Simulation summary

formula	case	functional	remark	activation barrier from the separately adsorbed reactants [eV]
reaction Rh(acac)(CO)2* + O* → Rh(CO)2* + CH3C(O)2CHC(CH3)O* on Rh(111) precovered with 7.6 O per nm²	1.57 nm² cell, acac: acetylacetonate	RPBE//rev-vdW-DF2	the layer rearranges into a higher form than its reference, and a lower one may exist; the search may have missed a lower arrangement of the layer; the barrier may be too low, as DFT didn't follow the whole path; DFT didn't follow the whole path	2.03
reaction Ru(chd)* + O* → Ru* + cyclo[CH(O)CH2CH2CHCHCH]* on Ru(0001)	chd: 1,3-cyclohexadiene	rev-vdW-DF2	this method missed its lab check	2.16